We ran LDA on NaCaAsO<sub>4</sub> (#82) and found that its hole effective mass (harmonic mean over directions) is 8.063 mₑ.
We ran optPBE-vdW on tetragonal BaTiN2 (P4/nmm) (remark: doubtful) and found that its hole effective mass (harmonic mean over directions) is 0.819 mₑ.
We ran HLE17 on Cs<sub>2</sub>ZrBr<sub>5</sub>I (#107) and found that its hole effective mass (harmonic mean over directions) is 1.304 mₑ.
When CoIr<sub>3</sub>Sb<sub>4</sub>S<sub>4</sub> (#146) is calculated with BLYP+U, the hole effective mass (harmonic mean over directions) is 0.497 mₑ.
When HgB<sub>2</sub>C<sub>8</sub>N<sub>8</sub> (#164) is calculated with optPBE-vdW (remark: doubtful), the hole effective mass (harmonic mean over directions) is 3.438 mₑ.
We ran PBEsol on Ca<sub>6</sub>PtO<sub>8</sub> (#225) and found that its hole effective mass (harmonic mean over directions) is 1.988 mₑ, its Hill-averaged shear modulus G<sub>H</sub> is 65.19 GPa, its E<sub>VRH</sub> is 163.7 GPa, its stiffness matrix element C11 is 221.0 GPa and its stiffness matrix element C12 is 56.76 GPa.
When Cs<sub>2</sub>TaNbO<sub>6</sub> (#44) is calculated with r2SCAN, the hole effective mass (harmonic mean over directions) is 2.710 mₑ.
We ran BEEF-vdW on GaB<sub>3</sub>N<sub>4</sub> (#215) and found that its hole effective mass (harmonic mean over directions) is 0.668 mₑ, its Hill-averaged shear modulus G<sub>H</sub> is 231.3 GPa, its E<sub>VRH</sub> is 549.7 GPa, its largest normal-mode wavenumber at the simulation cell's Brillouin-zone center is 1002 cm⁻¹, its GaN–BN mixing energy (F-43m endmembers as reference) is 354.2 meV per atom and its Poisson's ratio from the Hill-averaged bulk and shear moduli is 0.188.
We ran PBEsol on SrHe2TiF6 (Fm-3m) (remark: doubtful) and found that its hole effective mass (harmonic mean over directions) is 6.379 mₑ.
When MgThBr<sub>6</sub> (#162) is calculated with BEEF-vdW, the hole effective mass (harmonic mean over directions) is 2.367 mₑ, the Hill-averaged shear modulus G<sub>H</sub> is 4.44 GPa, the E<sub>VRH</sub> is 11.52 GPa, the stiffness matrix element C11 is 13.32 GPa, the stiffness matrix element C12 is 4.15 GPa and the stiffness matrix element C13 is 2.60 GPa.
We ran LDA on Sb2OSe2 (C2/m) (remark: doubtful) and found that its hole effective mass (harmonic mean over directions) is 0.559 mₑ.
We ran r2SCAN+SOC on ordered ZnS<sub>0.8</sub>Te<sub>0.2</sub> (#160) and found that its hole effective mass (harmonic mean over directions) is 0.282 mₑ.
When ordered LiBr<sub>0.2</sub>I<sub>0.8</sub> (#139) is calculated with LDA (remark: doubtful), the hole effective mass (harmonic mean over directions) is 0.947 mₑ.
When NaLuTe<sub>2</sub> (#166) is calculated with AM05, the hole effective mass (harmonic mean over directions) is 0.283 mₑ.
When Ba2BO3Br (P321) is calculated with optB88-vdW (remark: doubtful), the hole effective mass (harmonic mean over directions) is 4.600 mₑ.
When BiSbS<sub>2</sub>Te (#8) is calculated with rVV10, the hole effective mass (harmonic mean over directions) is 0.485 mₑ and the largest normal-mode wavenumber at the simulation cell's Brillouin-zone center is 233.2 cm⁻¹.
When LiVSe<sub>3</sub> (#8) is calculated with PBEsol+U, the hole effective mass (harmonic mean over directions) is 1.265 mₑ.
When TiPdPb (#216) is calculated with GLLB-SC, the hole effective mass (harmonic mean over directions) is 0.856 mₑ.
We ran PBEsol on AgAu<sub>2</sub>TlTiS<sub>4</sub> (#111) and found that its hole effective mass (harmonic mean over directions) is 0.463 mₑ, its Hill-averaged shear modulus G<sub>H</sub> is 9.02 GPa, its E<sub>VRH</sub> is 25.55 GPa, its largest normal-mode wavenumber at the simulation cell's Brillouin-zone center is 394.5 cm⁻¹, its Poisson's ratio from the Hill-averaged bulk and shear moduli is 0.417 and its polycrystalline longitudinal sound velocity is 3.062 km/s.
When Cd3ZnS3Se (Pm) is calculated with LDA, the hole effective mass (harmonic mean over directions) is 0.277 mₑ.
We ran LDA on CaCu2SiS4 (I-42m) and found that its hole effective mass (harmonic mean over directions) is 0.701 mₑ, its Hill-averaged shear modulus G<sub>H</sub> is 16.03 GPa, its E<sub>VRH</sub> is 44.92 GPa, its stiffness matrix element C11 is 119.1 GPa and its stiffness matrix element C12 is 87.41 GPa.
When MgHgZn<sub>2</sub>S<sub>4</sub> (#121) is calculated with PBEsol, the hole effective mass (harmonic mean over directions) is 0.390 mₑ, the Hill-averaged shear modulus G<sub>H</sub> is 23.87 GPa, the E<sub>VRH</sub> is 64.09 GPa, the stiffness matrix element C11 is 84.12 GPa and the stiffness matrix element C12 is 57.47 GPa.
When In<sub>5</sub>GaP<sub>6</sub> (#157) is calculated with LDA, the hole effective mass (harmonic mean over directions) is 0.133 mₑ.
When RbCu<sub>3</sub>SSe (#156) is calculated with r2SCAN+SOC, the hole effective mass (harmonic mean over directions) is 0.626 mₑ.